Rh$_{2}$Ge (Pnma, no. 62) | r2SCAN meta-GGA | crystal density: 11.08 g/cm3 | E$_{hull}$ (compound itself excluded from the hull): -38 meV atom⁻¹ | cohesion energy: 5.39 eV atom⁻¹ | DOS at the Fermi level: 0.79 per eV per atom [expt.: density = 11.2 g/cm³ (theoretical)]